Simulation summary

When the sodium indium chloride NaIn2Cl3 (space group Immm) is calculated with PET-MAD-S 1.6 (machine-learned potential), the min. optical phonon freq. at Γ (imag. as negative) is -64.95 cm-1.
When Pd3PtNi4Ge2Si2 (space group I4mm) is calculated with r2SCAN+rVV10, the volume per atom is 12.9 Å³/atom.